Computed values

According to r²SCAN, the (0001) surface of theta-Ni2Si in P63/mmc (ending in NiSi over Ni) has a work function of 4.5 eV. As measured, Ni2Si (Pnma) has a work function of 4.9 eV. At the r²SCAN level, the (001) surface of NbAu in Cmme (ending in Au over Nb) shows a work function of 4.3 eV. According to r²SCAN+rVV10 with HSE06 band edges, interstitial hydrogen in orthorhombic Sc2TeS2 in Immm, #71 (Δμ at the growth limit of lowest defect ΔH_f) has a formation energy with Fermi level at valence band top (charge +1) of 0.45 eV and a formation energy with Fermi level at valence band top (charge -1) of 2.89 eV. According to r²SCAN, the (10-11) surface of kagome Fe3Sn2 in R-3m (ending in Sn over Fe) has a moment within spheres of topmost atoms (Fe) of 2.89 μB.